DFT results

## monoclinic Nb₄CuNiAl₆ (P2/m, #10)
HSE06 results
remark: doubtful: it includes the strain energy of another functional's geometry
ΔE_mix vs. R3̄m Nb₂CuAl₃ and R3̄m Nb₂NiAl₃: -0.795 meV/atom